First-principles data

[r2SCAN-D4//PBE0-D3(BJ)] gas-phase reaction MoHCl3(NCMe)2 → MoCl2(NCMe)2 + HCl, NCMe: acetonitrile (remark: not checked against measurements): enthalpy change of the reaction at 298 K = 105.6 kJ mol⁻¹
[rev-vdW-DF2//PBE0-D3(BJ)] the gas-phase reaction POF3 → PF2O + F (remark: not checked against measurements): molar reaction enthalpy at 298 K = 579.9 kJ mol⁻¹
[ωB97M(2)//PBE0-D3(BJ)] gas-phase reaction Al(N(CH3)2)2(iPr-amd) → AlH(N(CH3)2)(iPr-amd) + CH3NCH2, iPr-amd: N,N'-diisopropylacetamidinate (remark: not checked against measurements): molar reaction enthalpy at 298 K = 164.6 kJ mol⁻¹
[PBE0-D3(BJ)//ωB97X-D3(BJ)] gas-phase reaction Mo(cyclo[CH2CHCHCHCHCHCH])(CO)2 + cyclo[NHSiH2NHSiH2] → MoH(cyclo[CH2CHCHCHCHCHCH])(cyclo[NSiH2NHSiH2])(CO)2, second reactant: a molecular model of a silazane ring of two Si; surface modeled: silicon nitride (remark: not checked against measurements; a structure keeps a stray imaginary mode): ΔH of reaction at 298 K = -46.5 kJ mol⁻¹
[ωB97M(2)//PBE0-D3(BJ)] gas-phase reaction AlBrCl2 → AlBrCl + Cl (remark: not checked against measurements): molar reaction enthalpy at 298 K = 476.7 kJ mol⁻¹
[r2SCAN+rVV10//PBE0-D3(BJ)] gas-phase reaction cyclo[C(CH2CH3)CH2CH2CH2CH2CH] → cyclo[C(CH2)CH2CH2CH2CH2CH] + CH3: molar reaction enthalpy at 298 K = 276.8 kJ mol⁻¹
[PW6B95-D3(BJ)//ωB97X-D3(BJ)] gas-phase abstraction Nb((CH3)3CN)(N(CH3)2)3 + H → Nb(CH3C(CH2)(CH3)N)(N(CH3)2)3 + H2 (remark: the same calculation in ωB97M-V missed its lab check on transition metals' reaction enthalpies): ΔH of reaction at 298 K = -0.9 kJ mol⁻¹
[PBE0-D3(BJ)] gas-phase reaction Ni(dmap)2 → Ni(CH3NCH2CH(CH3)O)(dmap) + CH3, dmap: 1-dimethylamino-2-propoxide (remark: not checked against measurements; a ground state's spin is unsure): molar reaction enthalpy at 298 K = 281.9 kJ mol⁻¹, entropy change on reaction at a temperature of 298 K and a pressure of 1 bar = 187 J/(mol K)
[CCSD(T)//PBE0-D3(BJ)] the gas-phase reaction cyclo[CH(CH2CH3)CH2CH2CH2CH2CH2] → cyclo[C(CH2CH3)CH2CH2CH2CH2CH] + H2 (remark: not checked against measurements): molar reaction enthalpy at 298 K = 114.0 kJ mol⁻¹
[PW6B95-D3(BJ)//ωB97X-D3(BJ)] gas-phase proton-transfer reaction Rh(CH2CHCH2)3 + HCl → Rh(CH2CHCH2)2Cl + CH3CHCH2 (remark: the same calculation in ωB97M-V missed its lab check on transition metals' reaction enthalpies): ΔH of reaction at 298 K = -47.2 kJ mol⁻¹
[rev-vdW-DF2//PBE0-D3(BJ)] gas-phase reaction AlH2(iPr-amd) → AlH2 + iPr-amd, iPr-amd: N,N'-diisopropylacetamidinate (remark: not checked against measurements): molar reaction enthalpy at 298 K = 478.1 kJ mol⁻¹
[ωB97M(2)//PBE0-D3(BJ)] the gas-phase reaction cyclo[C(C(CH3)2)CHCHC(CH2)CHCH] → cyclo[C(C(CH2)(CH3))CHCHC(CH2)CHCH] + H: molar reaction enthalpy at 298 K = 283.7 kJ mol⁻¹
[PW6B95-D3(BJ)//ωB97X-D3(BJ)] gas-phase oxidative addition Rh(EtCp) + SiH4 → RhH(EtCp)(SiH3) (remark: the same calculation in ωB97M-V missed its lab check on transition metals' reaction enthalpies): ΔH of reaction at 298 K = -191.1 kJ mol⁻¹
[r2SCAN+rVV10//PBE0-D3(BJ)] gas-phase reaction Si(CH3)3(OCH(CH2N(CH3)2)(CH3)) → CH3CHCHN(CH3)CH3 + Si(CH3)3(OH) (remark: not checked against measurements): molar reaction enthalpy at 298 K = 36.3 kJ mol⁻¹
[CCSD(T)//PBE0-D3(BJ)] the gas-phase reaction CH3CH(CH3)CHC(CH3)CH3 → CH3C(CH3)CC(CH3)CH3 + H2 (remark: not checked against measurements): molar reaction enthalpy at 298 K = 158.5 kJ mol⁻¹
[ωB97M-V//PBE0-D3(BJ)] gas-phase reaction PtCl2(CO)2 → PtCl(CO)2 + Cl (remark: not checked against measurements): molar reaction enthalpy at 298 K = 324.9 kJ mol⁻¹